Calculated properties

[PBEsol on rescaled r2SCAN geometries] tetragonal Al₂Cu (space group I4/mcm, No. 140), H-O pair (interstitial H and interstitial O), θ phase structure, 96-site supercell (remark: not checked against measurements): binding energy of the lowest-energy configuration found (positive = attractive) = 0.085 eV
[PBE0-D3(BJ)//ωB97X-D3(BJ)] gaseous VO(NH2), name: amidooxovanadium (remark: the singlet is spin-contaminated, so the true gap is probably about twice this): relative electronic energy of the singlet (triplet = 0) = 0.33 eV
[rev-vdW-DF2] gaseous TaF5, the monomer of Ta4F20, from the crystal with space group C2/m, 1 formula unit per primitive cell: dipole moment = 0.00 D, lowest harmonic vibrational frequency = 102 cm⁻¹
[r2SCAN-D4/SMD//B3LYP-D4] the aqueous oxidation of the Ge-Si bond of Ge(SiH3)2F-SiH3 (a cluster model of SiGe) by HO2⁻, 3 further explicit waters, etchant at 1 mol/L, an alternative to the lowest path found, multistep oxidation (remark: this method missed its lab check; rough, as a constrained structure stands in for a saddle; ωB97M-V's barriers for Ge and SiGe are far above those from measured etch rates): Δ‡G at 25 °C (greatest increase from the reactants or any preceding local minimum) = 26.3 kJ mol⁻¹
[DFT-HSE06] Ga dangling bond (backed by two As and one O) with added F near the interface of Al2O3 on cation-terminated In0.5Ga0.5As(001), 0.4 Å into the In0.5Ga0.5As from interface 1, the upper cation-terminated (001) face of In0.5Ga0.5As against Al2O3 (remark: one site in one model): net spin magnetic moment in charge state 0 = 0.00 μB, d_min of the F atom (bond to Ga, q = 0) = 1.794 angstrom, intrinsic atomic orbital (IAO) partial charge of F in charge state 0 = -0.55 e
[harmonic transition-state theory on rev-vdW-DF2] the reaction CFO* → CO* + F* on W(110) (remark: this method missed its lab check on barriers): log10(kf/s⁻¹) at 200 °C = 10.1, log10(kf/s⁻¹) at 300 °C = 10.6, log10(kf/s⁻¹) at 400 °C = 11.0, common logarithm of the rate constant of the back reaction in s⁻¹ per site, at 300 °C and unit coverages = -0.8
[rev-vdW-DF2] CH₂N* → HCN* + H* on Ir(111) (remark: this method missed its lab check; the saddle is mainly another motion than the bond's breaking): energy barrier for the surface reaction from the adsorbed initial state = 1.03 eV
[HSE06 on r2SCAN geometries] interstitial Cu atom in a-SiOₓ (x = 1.5), mean over cells' lowest sites (remark: not checked against measurements; the glass is a bond-switching model): (+/0) thermodynamic transition level above the valence band edge = 2.18 eV, (0/-) thermodynamic transition level above the valence band edge = 2.55 eV